Calculated properties

## TiCoNiSi6 (P3m1), +1% uniaxial strain along [1-100]
DFT-PBEsol results
energy relative to the unstrained structure: 0.540 meV/atom
applied uniaxial stress (σ > 0 for tension): 1.435 GPa

## Pb2Sn4S3Se3 (#10), under biaxial strain of -0.8% in the (001) plane
DFT-PBEsol results
energy relative to the unstrained structure: 0.877 meV/atom
average in-plane normal stress (+ tensile, − compressive): -0.655 GPa

## PdNiGe2 (#11), under biaxial strain of +1.5% in the (010) plane
PET-OMAD-S (machine-learned potential) results
energy relative to the unstrained structure: 1.846 meV/atom
average in-plane normal stress (+ tensile, − compressive): 1.342 GPa

## scheelite-type NaO4I (I41/a), +3% biaxial strain in the (001) plane
DFT-PBE results
energy relative to the unstrained structure: 2.932 meV/atom
average in-plane normal stress (+ tensile, − compressive): 1.116 GPa

## B12GeC2 (#8), +2.4% axial strain along [001] at fixed cross-section
DFT-PBEsol results
energy relative to the unstrained structure: 6.937 meV/atom
applied uniaxial stress (σ > 0 for tension): 11.99 GPa

## bcc iron, under biaxial strain of +2% in the (001) plane
DFT-PBE results
remark: doubtful
energy relative to the unstrained structure: 7.128 meV/atom

## In5GaPAs5 (#156), under biaxial strain of +1.5% in the (0001) plane, other dimensions fixed
DFT-PBEsol results
energy relative to the unstrained structure: 5.056 meV/atom
average in-plane normal stress (+ tensile, − compressive): 1.981 GPa

## CdZnCl4, sheet, +2.4% biaxial strain in its plane
MACE-MPA-0 (machine-learned potential) results
energy relative to the unstrained structure: 6.151 meV/atom
avg. in-plane σ_2D (tension > 0): 0.935 N/m

## GeSi5 (#119), under biaxial strain of -0.5% in the (110) plane
DFT-PBE results
energy relative to the unstrained structure: 0.549 meV/atom
average in-plane normal stress (+ tensile, − compressive): -0.813 GPa

## In2AlP3 (P3m1), +1% biaxial strain in the (11-20) plane
DFT-PBE results
energy relative to the unstrained structure: 2.022 meV/atom
average in-plane normal stress (+ tensile, − compressive): 1.328 GPa

## β-manganese dioxide, +2.25% axial strain along [110] at fixed cross-section
PET-OMat-S (machine-learned potential) results
energy relative to the unstrained structure: 5.763 meV/atom
applied uniaxial stress (σ > 0 for tension): 8.013 GPa

## Pb3S2Se (I4/mmm), +1.6% biaxial strain in the (001) plane
SevenNet-l3i5 (machine-learned potential) results
energy relative to the unstrained structure: 5.108 meV/atom
average in-plane normal stress (+ tensile, − compressive): 1.761 GPa

## Al2SeS (#31), -0.8% [100] uniaxial strain
PET-OMat-S (machine-learned potential) results
energy relative to the unstrained structure: 0.443 meV/atom
applied uniaxial stress (σ > 0 for tension): -0.681 GPa

## Ba2SrTi3O9 (#65), -1.5% [001] uniaxial strain
DFT-PBE results
energy relative to the unstrained structure: 2.357 meV/atom
applied uniaxial stress (σ > 0 for tension): -3.844 GPa

## Mn6SnGeC2 (#123), +3% axial strain along [001] at fixed cross-section
SevenNet-0 (machine-learned potential) results
energy relative to the unstrained structure: 9.031 meV/atom
applied uniaxial stress (σ > 0 for tension): 8.117 GPa

## NbWCN (#25), strained +2.25% in shear between [001] and [010]
PET-OMAD-S (machine-learned potential) results
energy relative to the unstrained structure: 3.109 meV/atom
shearing stress (τ): 4.220 GPa